Formula  Symmetry  Theory  Calculated band gap [eV]
BiGaSe3  Ama2  HSE06+D3  1.88